formula, space group, functional, result
MnO(SO4), P-1, r2SCAN+U shifted to the HSE06 gap, calculated onset above band gap 0.02 eV; onset of direct absorption at 10 per μm 0.89 eV; direct absorption at 589 nm 2.5 per μm; efficiency of an ideal solar cell 0.5 μm thick by direct absorption 27.8 %
SrAu2Sb2 (strontium gold antimonide), P21/m, r2SCAN+rVV10, resistivity times mean free path along worst axis 61.2 ×10⁻¹⁶ Ω m²
Cu6Zn2Ge, P-1, r2SCAN, "electrons per atom (filled shells, Ge 4p) 3.6; band centre from the Fermi level (filled shells, Ge 4p) -4.47 eV"
W2RhIr intermetallic, Pmmm, r2SCAN, states at Fermi level with spin-orbit coupling 0.42 per eV per atom; cohesive energy with spin-orbit coupling 6.93 eV/atom
Li3RuCl8 (lithium ruthenium chloride), C222, r2SCAN, nearest neighbours (Ru–Cl) 2.29 Å; nearest neighbours (Li–Cl) 2.32 Å
Zr3Ir2 intermetallic, P-3m1, r2SCAN, mean Bader basin volume (Zr) 14.8 Å³; mean Bader basin volume (Ir) 29.0 Å³
CaTiIrO6 (calcium titanium iridium oxide), P-31c, r2SCAN, electron mass (in the ab plane) 4.4 m_e; electron mass (along c) 9.9 m_e
Y2Co3Ge4 (yttrium cobalt germanide), Cmce, r2SCAN, energy of formation -0.5 eV/atom
BiCuS2 (bismuth copper sulfide), R-3m, r2SCAN+rVV10, mean electron mass 0.29 m_e
Co4Ga3Ge, R3, r2SCAN, log moment slope with log volume 2.12; hydrostatic bulk modulus 166 GPa
V4Mo3Pd intermetallic, P4/mmm, r2SCAN, reflectance (450 nm) 60 %; reflectance (550 nm) 63 %; reflectance (633 nm) 66 %; reflectance (650 nm) 68 %
Sc2HfAs2 (scandium hafnium arsenide), P4/mbm, r2SCAN, states at the Fermi level 0.45 per eV per atom
Ta5Mn4Ru intermetallic, P4/mmm, r2SCAN, energy of formation -0.2 eV/atom
Ba4MnSb3O12, Im-3m, r2SCAN+U, states at the Fermi level 0.072 per eV per atom
Ni3CuZn2, P4/mmm, r2SCAN, resistivity times mean free path along worst axis 15.9 ×10⁻¹⁶ Ω m²
RbSmS2 (rubidium samarium sulfide), R-3m, r2SCAN+rVV10, mean Bader charge (Rb) 0.80 e; mean Bader charge (Sm) 1.96 e; mean Bader charge (S) -1.38 e
La2Pt3CuAs4 (lanthanum platinum copper arsenide), P-4m2, r2SCAN, interband ε2 (0.5 eV) 49; interband ε2 (0.75 eV) 42; interband ε2 (1 eV) 31; interband ε2 (1.25 eV) 19; interband ε2 (1.5 eV) 16; interband ε2 (2 eV) 13
La2Ni2Sb, P4/mbm, r2SCAN, energy of formation -0.6 eV/atom
cyanochroite (K2Cu(SO4)2·6H2O), -, r2SCAN, nearest neighbours (H–O) 0.98 Å; nearest neighbours (S–O) 1.47 Å; nearest neighbours (Cu–O) 1.93 Å; nearest neighbours (K–O) 2.78 Å
Mg2Mn3O8 (magnesium manganese oxide), R3m, HSE06, calculated least direct gap 3.22 eV
CoRhPd intermetallic, Cmcm, r2SCAN, elastic constant (C11) 361 GPa; elastic constant (C12) 103 GPa; elastic constant (C13) 157 GPa; elastic constant (C22) 318 GPa; elastic constant (C23) 182 GPa; elastic constant (C33) 310 GPa
CdSbSe2Cl, C2/m, HSE06, calculated band gap 1.9 eV
DyPdSb (dysprosium palladium antimonide), P63mc, r2SCAN, interband ε2 (3 eV) 15; interband ε2 (5 eV) 11
Fe3RhPd2, Cmmm, r2SCAN, unscreened plasma energy of free electrons 5.87 eV; least unscreened plasma energy over polarisations 5.51 eV; plasmonic quality −ε1/ε2 at 633 nm 0.06; sunlight absorbed by an opaque piece 37 %; daylight through a 10 nm film 17 %; width of hyperbolic range 0.00 eV